Computed values

Compound, Space group, Functional, PDOS(EF) of calcium 3d orbitals per eV per atom of Ca, PDOS(EF) of gold 5d orbitals per eV per atom of Au, PDOS(EF) of silicon 3p orbitals per eV per atom of Si
AuCaSi, "Imm2, orthorhombic", r²SCAN, 0.32, 0.041, 0.17